Simulation summary

orthorhombic SrLu2Se4 [Pnma, No. 62]
functional: r2SCAN
ΔEf: -2.20 eV atom⁻¹

orthorhombic CoPt3Sn4 [Cmce, No. 64]
functional: r2SCAN
volume per atom: 19.5 Å³ per atom

rhombohedral Sr5Ru3H16 [R3m, No. 160]
functional: r2SCAN
volume per atom: 12.0 Å³ per atom

BaIrO5 [P-1]
functional: r2SCAN+rVV10
remark: with most of the surface rearranged
elongation of the equilibrium crystal shape: 1.04
degree of flatness of the equilibrium particle shape: 1.16
dominant facet family's share of the equilibrium crystal shape (ECS) area: 20 %
Wulff-averaged surface energy: 0.48 J m-2
energy of formation of a 5 nm nanocrystal: -1.292 eV atom⁻¹
sphericity of the Wulff shape: 0.90

FeNiPt [Imm2]
functional: r2SCAN
elastic shear modulus: 78 GPa
E: 209 GPa

MgBe2F6 [C2]
functional: HSE06
calculated smallest direct gap: 9.87 eV

tetragonal Cs2KYH6 [P4/mmm, No. 123]
functional: r2SCAN
ΔEf: -0.33 eV atom⁻¹

tetragonal Mg3Pt5Ge(001) surface [P4/nmm, No. 129]
functional: r2SCAN
surface energy γ: 1.19 J m-2

ScGa3Al2 [P-3m1], (0001) surface, slab: large
functional: RPBE
energy of hydrogen adsorption with the revised Perdew–Burke–Ernzerhof (RPBE) functional: 0.28 eV
ΔE_CO* (RPBE): -0.73 eV

NbWTe4 [Pmn21]
functional: r2SCAN+rVV10
volume per atom: 26.1 Å³ per atom

Li2ZnSiTeSe3 [Pmn21]
functional: the study of doping limits (r2SCAN+rVV10, against HSE06's band edges)
p-type doping limit above the VBM: 0.47 eV
n-type Fermi-level pinning position below the conduction band edge: 1.23 eV
doping limit (lesser of n-type and p-type): 0.47 eV

phenakite-type Be2GeO4, start: r²SCAN
functional: G0W0 from r2SCAN
minimum direct gap from r²SCAN-based G₀W₀: 7.58 eV
difference between the direct and fundamental band gaps (G0W0 from r2SCAN): 0.00 eV